Calculated properties

transition-state theory on rev-vdW-DF2//r2SCAN+rVV10 predicts that the reaction Y(MeCp)3 → C18H20Y* + H* (by C-H scission; Y(MeCp)3 = tris(methylcyclopentadienyl)yttrium) at a full inhibitor layer of (dimethylamino)trimethylsilane (bound by SiMe3(NMe2) → SiC5H14N* + ½ H2; 2.0 per nm²) on bare W(110) (1.48 nm² cell, gas at 10 Pa) (remark: not checked against measurements; the inhibitors move aside, over an unknown barrier; with estimated vibrations) has an activation energy of the reaction from the adsorbed state, from the local Arrhenius slope at 250 °C of 1.36 eV, a log10(k/s⁻¹) from the adsorbed state at 250 °C of 0.0, a log kb (base 10, backward reaction, s⁻¹) at 250 °C of 6.4 and a log10 of the probability of reaction per gas-surface collision at 250 °C of -11.7.

transition-state theory on optB88-vdW//r2SCAN+rVV10 predicts that tricarbonyl(trimethylenemethane)ruthenium adsorbed on a full inhibitor layer of phenylphosphonic acid (bound by PhPO3H2 → PC6H6O3* + ½ H2; 1.9 per nm²), less one molecule per cell, on clean (0001) surface of ruthenium (cell footprint 1.57 nm²) (remark: not checked against measurements; with estimated vibrations) has an Arrhenius desorption activation energy of the intact molecule at 250 °C of 3.24 eV, a base-10 logarithm of the rate constant for desorption of the intact molecule in s⁻¹ at 150 °C of -20.4, a base-10 logarithm of the rate constant for desorption of the intact molecule in s⁻¹ at 250 °C of -13.0 and a base-10 logarithm of the rate constant for desorption of the intact molecule in s⁻¹ at 350 °C of -8.0.